First-principles data

[ωB97M-V//ωB97X-D3(BJ)] gas-phase dissociative electron attachment e⁻ + InMe(OAc) → In(OAc) + CH3⁻ (remark: not checked against measurements): reaction threshold energy from thermochemistry at 0 K = 0.71 eV
[PBE0-D3(BJ)//ωB97X-D3(BJ)] gas-phase ion-pair formation e⁻ + Ru(PhEt)(dmbd) → Ru(PhEt)⁻ + dmbd⁺ + e⁻, PhEt: ethylbenzene, dmbd: 2,3-dimethylbutadiene (remark: not checked against measurements): reaction threshold energy from thermochemistry at 0 K = 11.45 eV
[B2GP-PLYP-D3(BJ)//ωB97X-D3(BJ)] gas-phase electron-impact dissociative ionization GeBr + e⁻ → Ge⁺ + Br + 2e⁻ (remark: not checked against measurements): reaction threshold energy from thermochemistry at 0 K = 11.23 eV
[r²SCAN-D4//ωB97X-D3(BJ)] the gas-phase ion-pair formation e⁻ + WO2Cl2 → WO2Cl⁺ + Cl⁻ + e⁻ (remark: not checked against measurements): reaction threshold energy from thermochemistry at 0 K = 10.58 eV
[CCSD(T)//ωB97X-D3(BJ)] reaction CF₃OCF₃(g) + e⁻ → CF₃O⁻(g) + CF₃(g), parent molecule: bis(trifluoromethyl) ether (remark: not checked against measurements): reaction threshold energy from thermochemistry at 0 K = 0.10 eV
[B2GP-PLYP-D3(BJ)//ωB97X-D3(BJ)] gas-phase dissociative electron attachment e⁻ + SiCl(NMe2) → Si(NMe2) + Cl⁻ (remark: not checked against measurements): reaction threshold energy from thermochemistry at 0 K = 0.94 eV
[r²SCAN-D4//ωB97X-D3(BJ)] gas-phase ion-pair formation e⁻ + 1,4-C6H4F2 → C6H3F2⁺ (SMILES Fc1[c]cc(F)cc1) + H⁻ + e⁻, parent molecule: 1,4-difluorobenzene (remark: not checked against measurements): reaction threshold energy from thermochemistry at 0 K = 12.99 eV
[B2GP-PLYP-D3(BJ)//ωB97X-D3(BJ)] gas-phase reaction of Hf(SH) with a free electron to produce Hf and the SH⁻ anion (remark: not checked against measurements; spin-contaminated; an atom's spin-orbit lowering may be too small; the neutral has a lower form): reaction threshold energy from thermochemistry at 0 K = 1.62 eV
[ωB97M-V//ωB97X-D3(BJ)] the gas-phase dissociative electron attachment e⁻ + TaCl4(NMe2) → TaCl4⁻ + NMe2 (remark: not checked against measurements; a ground state's spin is unsure): reaction threshold energy from thermochemistry at 0 K = 1.22 eV
[CCSD(T)//ωB97X-D3(BJ)] dissociative ionization of gaseous SeCl(SH) by electron impact to give SeCl + SH⁺ + 2 e⁻ (remark: not checked against measurements): reaction threshold energy from thermochemistry at 0 K = 12.69 eV
[PBE0-D3(BJ)//ωB97X-D3(BJ)] gas-phase dissociative ionization e⁻ + Mo(NtBu)2(NMe2)2 → Mo(NtBu)(NMe2)2⁺ + NtBu + 2 e⁻ (remark: not checked against measurements): reaction threshold energy from thermochemistry at 0 K = 10.28 eV
[B2GP-PLYP-D3(BJ)//ωB97X-D3(BJ)] the gas-phase dissociative ionization e⁻ + AsH3 → AsH2⁺ + H + 2 e⁻ (remark: this method's mean absolute error is over its lab check's limit): reaction threshold energy from thermochemistry at 0 K = 12.38 eV
[PBE0-D3(BJ)//ωB97X-D3(BJ)] gas-phase ion-pair formation e⁻ + RhCp(chd) → Rh(chd)⁺ + Cp⁻ + e⁻, chd: 1,3-cyclohexadiene (remark: not checked against measurements): reaction threshold energy from thermochemistry at 0 K = 8.49 eV
[ωB97M-V//ωB97X-D3(BJ)] the gas-phase ion-pair formation e⁻ + TiOI2 → TiI2⁺ + O⁻ + e⁻ (remark: not checked against measurements; unsure, as CCSD(T) disagrees): reaction threshold energy from thermochemistry at 0 K = 12.72 eV
[B2GP-PLYP-D3(BJ)//ωB97X-D3(BJ)] gas-phase ion-pair formation e⁻ + Si(tBu)F2 → SiF2⁻ + tBu⁺ + e⁻ (remark: not checked against measurements): reaction threshold energy from thermochemistry at 0 K = 7.87 eV
[r²SCAN-D4//ωB97X-D3(BJ)] reaction AsFCl(g) + e⁻ → AsF⁻(g) + Cl(g) (remark: not checked against measurements): reaction threshold energy from thermochemistry at 0 K = 2.42 eV
[PBE0-D3(BJ)//ωB97X-D3(BJ)] the gas-phase ion-pair formation e⁻ + SnMe2(CF3) → SnMe2⁺ + CF3⁻ + e⁻ (remark: not checked against measurements): reaction threshold energy from thermochemistry at 0 K = 7.73 eV
[r²SCAN-D4//ωB97X-D3(BJ)] gas-phase dissociative ionization e⁻ + TeMe(NHMe) → Te(NHMe)⁺ + CH3 + 2 e⁻ (remark: not checked against measurements; a ground state's spin is unsure): reaction threshold energy from thermochemistry at 0 K = 9.63 eV
[ωB97M-V//ωB97X-D3(BJ)] gas-phase dissociative ionization e⁻ + Nb(NtBu)H → Nb(NtBu)⁺ + H + 2 e⁻ (remark: not checked against measurements): reaction threshold energy from thermochemistry at 0 K = 9.15 eV
[PBE0-D3(BJ)//ωB97X-D3(BJ)] the gas-phase dissociative ionization e⁻ + GeH2(CO) → GeH(CO) + H⁺ + 2 e⁻ (remark: not checked against measurements): reaction threshold energy from thermochemistry at 0 K = 16.23 eV
[ωB97M-V//ωB97X-D3(BJ)] gas-phase ion-pair formation e⁻ + Sb2 → Sb⁺ + Sb⁻ + e⁻, parent molecule: diantimony (remark: not checked against measurements; an atom's spin-orbit lowering may be too small): reaction threshold energy from thermochemistry at 0 K = 10.03 eV
[CCSD(T)//ωB97X-D3(BJ)] reaction ZnH(NH₂)(g) + e⁻ → ZnH⁻(g) + NH₂(g) (remark: not checked against measurements): reaction threshold energy from thermochemistry at 0 K = 2.89 eV
[ωB97M-V//ωB97X-D3(BJ)] gas-phase dissociative electron attachment e⁻ + CoCp(CO)(NH3) → CoCp(NH3)⁻ (as loosely held pieces) + CO (remark: not checked against measurements; a ground state's spin is unsure; a structure keeps a stray imaginary mode): reaction threshold energy from thermochemistry at 0 K = 1.49 eV
[CCSD(T)//ωB97X-D3(BJ)] reaction PI₃(g) + e⁻ → PI₂⁻(g) + I(g) (remark: not checked against measurements): reaction threshold energy from thermochemistry at 0 K = -0.33 eV
[B2GP-PLYP-D3(BJ)//ωB97X-D3(BJ)] gas-phase dissociative electron attachment e⁻ + SiMe(OH) → SiMe⁻ + OH (remark: not checked against measurements): reaction threshold energy from thermochemistry at 0 K = 4.45 eV
[r²SCAN-D4//ωB97X-D3(BJ)] gas-phase dissociative electron attachment e⁻ + GaCpMe2 → GaMe2⁻ + Cp (remark: not checked against measurements): reaction threshold energy from thermochemistry at 0 K = 1.94 eV
[r²SCAN-D4//ωB97X-D3(BJ)] neutral loss of H₂O on electron ionization of gaseous CoCl₂(OH₂) (products: CoCl₂⁺ + H₂O + 2 e⁻) (remark: not checked against measurements): reaction threshold energy from thermochemistry at 0 K = 10.64 eV
[r²SCAN-D4//ωB97X-D3(BJ)] reaction SiF₂ClI(g) + e⁻ → SiFClI⁻(g) + F(g) (remark: not checked against measurements): reaction threshold energy from thermochemistry at 0 K = 3.66 eV
[ωB97M-V//ωB97X-D3(BJ)] gas-phase dissociative electron attachment e⁻ + Sn(iPr)(NMe2)2 → Sn(iPr)(NMe2) + NMe2⁻ (remark: not checked against measurements): reaction threshold energy from thermochemistry at 0 K = 0.64 eV
[r²SCAN-D4//ωB97X-D3(BJ)] reaction PbS₂(g) + e⁻ → PbS⁻(g) + S(g) (remark: not checked against measurements): reaction threshold energy from thermochemistry at 0 K = 0.74 eV
[r²SCAN-D4//ωB97X-D3(BJ)] electron-attachment-induced dissociation of vapor-phase CH₂=NH into H₂CN⁻ and neutral H, parent molecule: methanimine (remark: not checked against measurements): reaction threshold energy from thermochemistry at 0 K = 3.12 eV
[ωB97M-V//ωB97X-D3(BJ)] gas-phase dissociative electron attachment e⁻ + PdH(acac) → Pd(acac)⁻ + H, acac: acetylacetonato (remark: not checked against measurements): reaction threshold energy from thermochemistry at 0 K = 1.34 eV